Computed values

compound; system; functional; remark; net W growth per cycle (100 °C) [atoms/nm²]
WCl6/B2H6 thermal ALD process for W on W(110); doses: 10 Pa for 2 s then 100 Pa for 10 s, with 5 s purges; a mean-field microkinetic model on rev-vdW-DF2 (worse than guessing on published processes); "this model missed its lab check; no growth of W; that may be false, as this functional puts deposition too far uphill"; 0.00